DFT results

AgAuInBS4 (space group I-4) was studied in DFT (r2SCAN) (remark: doubtful: the cell and its end members may not have kept one structure), where its energy of mixing from Ag2InBS4 and Au2InBS4 in the I-4 structure equals -2.685 meV/atom.